- AgAl₂Cu₂(100) slab (space group P4/mbm), 7.1 Å film: DFT (PBEsol) work function 4.56 eV
- Re₃S₃Se₂Te (space group Cm): vdW-DF2 density of states within about 0.4 eV of the Fermi level 0.400 states/eV per atom
- Co₂Sc₃Zr₂, (001)-oriented film, about 15 Å thick (on the ordered crystal's own axes), with Lu for the outermost Sc: MS-PBEl calculated band gap 0.00 eV
- CoFe₅Ni₄ (space group P4/m): r2SCAN meta-GGA density of states within about 0.2 eV of the Fermi level 0.739 states/eV per atom, spin polarisation near the Fermi level -65.38 %, largest spin moment on one atom 2.999 μB
- PbSeSnTe (space group R3̄m), As_Te (next to 6 Pb), 1 in 8: PET-OMat-S (machine-learned potential) substitution energy 0.91 eV
- ordered Mg₀.₈Zn₀.₂In (space group P4/mmm): PET-OMat-S (machine-learned potential) (remark: doubtful: it relaxed to a cell whose proportions differ from the given one's by over 8%; without LO-TO splitting) top optical phonon 183 cm⁻¹
- CoRhSnTi(110) slab (space group F4̄3m), 6.5 Å film: rVV10 (remark: not the ground state) net moment 0.00 μB per atom
- CdI2-type silicon disulfide, ultrathin sheet, 2 layers: r2SCAN+rVV10 hole mass (harmonic mean over directions) 0.336 m_e
- IrPd₂Te₆ (space group P3̄1m): r2SCAN+SOC density of states within about 0.4 eV of the Fermi level 0.376 states/eV per atom
- As₂C₂HfTa₃ (space group P3m1): DFT (PBEsol) energy of formation -0.79 eV per atom
- AlBAs2 (space group P1), Si substituting for As (site 6 of 6), 1 in 24: PBEsol+D3(BJ) calculated widest gap near the Fermi level 0.400 eV, calculated gap between filled and empty levels 0.000 eV
- Ge₄SSe₇Sn₄ (space group Pm), Br_Se (site 5 of 5), 1 in 14: r2SCAN+rVV10 substitution energy 0.55 eV